Calculated properties

Formula & System & Method & Remark & ε(-1/-2) − E$_{VBM}$ (monolayer WS$_2$) [eV] \\
\hline
S vacancy in the near-interface region of amorphous HfO$_2$ on a single WS$_2$ layer & 1.5 Å into the 2D WS$_2$ monolayer from interface 1, 3 W nearest neighbours & HISS & one site in one model; one charge is only metastable; the same calculation in HSE06 missed its lab check & 2.26 \\